Within GGA-PBEsol, In$_2$RbCsO$_2$ [Cm] is found to have a lowest optical phonon at the zone centre (negative if imaginary) of 50.50 cm⁻¹.